{"formula": "TiTaC2", "sg": "R-3m", "xc": "CHGNet 0.3.0 (machine-learned potential)", "average volume per atom [Å^3/atom]": 11}
{"formula": "Ta3VSe10", "sg": "Amm2, No. 38", "xc": "revPBE", "theoretical VBM–CBM gap [eV]": 0.3}
{"formula": "Pb2TiSnO6", "sg": "P4mm, No. 99", "case": "+1% uniaxial deformation along [110]", "xc": "DFT (LDA)", "remark": "doubtful: it relaxed to a cell whose proportions differ from the given one's by over 8%", "theoretical VBM–CBM gap [eV]": 1.5}
{"formula": "TiB", "sg": "Pnma, No. 62", "case": "+4.5% shear, axes [001] and [010]", "xc": "SevenNet-0 (machine-learned potential)", "elastic strain energy [meV atom⁻¹]": 8.188, "shear stress component [GPa]": 5.492}
{"formula": "Ga3AlPAs3", "sg": "Amm2", "case": "+0.8% uniaxial strain along [010]", "xc": "DFT-PBE", "effective mass of electrons [m_e]": 0.05}
{"formula": "Ni5Ge3", "sg": "C2/c, No. 15", "case": "+2% [001] uniaxial strain, lateral dimensions fixed", "xc": "DFT-PBEsol", "density of states within about 0.4 eV of the Fermi energy [states/eV per atom]": 0.536, "elastic strain energy [meV atom⁻¹]": 3.637, "σ (uniaxial, tension positive) [GPa]": 4.837}
{"formula": "cubic BaTiO3", "case": "+1.8% shear, axes [001] and [110]", "xc": "MS2", "remark": "doubtful", "direction-averaged hole mass m_h (harmonic mean) [m_e]": 1.163}
{"formula": "Ba3ZrTi2O9", "sg": "Cmmm, No. 65", "case": "+1.6% uniaxial deformation along [100]", "xc": "PET-OMAD-S (machine-learned potential)", "average volume per atom [Å^3/atom]": 13}